{"compound": "fluorite-type nickel disilicide", "system": "neutral antisite nickel on the silicon sublattice, supercell of 24 atoms, under nickel-rich conditions", "method": "PBE", "energy of formation [eV]": -0.80}
{"compound": "WMoS₄", "space_group": "P3̄m1", "system": "neutral tungsten vacancy, 36 atoms per supercell, pure elements as reference", "method": "r2SCAN+rVV10", "remark": "doubtful: it includes the strain energy of another functional's geometry", "energy of formation [eV]": 5.88}
{"compound": "TaMo₃N₄", "space_group": "P3̄m1", "system": "neutral tantalum vacancy, 32 atoms per supercell, pure elements as reference", "method": "PET-OMat-S (machine-learned potential)", "energy of formation [eV]": 0.68}
{"compound": "Ga2Al2SbAs3", "space_group": "Amm2", "system": "neutral As vacancy (site 2 of 2), 48-atom cell, from the pure elements", "method": "r2SCAN", "energy of formation [eV]": 4.11}
{"compound": "Cu₂InAlO₄", "space_group": "P2/m", "system": "neutral copper vacancy (site 2 of 2), 32 atoms per supercell, pure elements as reference", "method": "PET-OMAD-S (machine-learned potential)", "energy of formation [eV]": 1.14}
{"compound": "NbO (niobium monoxide)", "space_group": "Pm3̄m", "system": "neutral niobium vacancy, supercell of 24 atoms, under oxygen-rich conditions", "method": "r2SCAN+rVV10", "remark": "doubtful: it includes the strain energy of another functional's geometry", "energy of formation [eV]": -2.58}
{"compound": "Cd3Zn2O5", "space_group": "R-3m", "system": "neutral O vacancy (site 2 of 3), 30-atom cell, from the pure elements", "method": "PBEsol", "energy of formation [eV]": 3.20}
{"compound": "Y₂GeSiO₇", "space_group": "Cm", "system": "neutral silicon vacancy, 55 atoms per supercell, pure elements as reference", "method": "PBEsol", "energy of formation [eV]": 16.02}
{"compound": "SbSeBr", "space_group": "Pnma", "system": "neutral Se-on-Br antisite, 24-atom cell, from the pure elements", "method": "PBE+D3(BJ)", "energy of formation [eV]": 1.82}
{"compound": "CdAs2O6", "space_group": "P-31m", "system": "neutral As vacancy, 27-atom cell, from the pure elements", "method": "LDA", "remark": "doubtful: it includes the strain energy of another functional's geometry", "energy of formation [eV]": 11.84}
{"compound": "Ta₃NbC₃Si", "space_group": "Immm", "system": "neutral carbon vacancy (next to 2 Nb and 4 Ta), 32 atoms per supercell, pure elements as reference", "method": "r2SCAN", "energy of formation [eV]": 0.65}
{"compound": "SnSiO₄", "space_group": "P4̄2₁m", "system": "neutral silicon vacancy, 24 atoms per supercell, pure elements as reference", "method": "SevenNet-l3i5 (machine-learned potential)", "energy of formation [eV]": 12.91}
{"compound": "TiSi (titanium monosilicide)", "space_group": "Cmmm", "system": "neutral hydrogen interstitial, supercell of 32 atoms, under silicon-rich conditions", "method": "rSCAN", "remark": "doubtful: it includes the strain energy of another functional's geometry", "energy of formation [eV]": 0.66}
{"compound": "In₂GaAl₃N₆", "space_group": "Cm", "system": "neutral aluminum vacancy (site 1 of 3), 36 atoms per supercell, pure elements as reference", "method": "MACE-MPA-0+D3(BJ) (machine-learned potential)", "energy of formation [eV]": 8.99}
{"compound": "Pd₆GeSi₂", "space_group": "P3", "system": "neutral silicon vacancy (site 2 of 2), 27 atoms per supercell, pure elements as reference", "method": "r2SCAN+rVV10", "remark": "doubtful: it includes the strain energy of another functional's geometry", "energy of formation [eV]": 2.96}
{"compound": "Cu₂GaAlS₄", "space_group": "I4̄", "system": "neutral copper vacancy (site 2 of 2), (001) biaxial strain ε = +2.25%, 32-atom cell, relative to the pure elements", "method": "optB88-vdW", "remark": "doubtful: it includes the strain energy of another functional's geometry", "energy of formation [eV]": 0.79}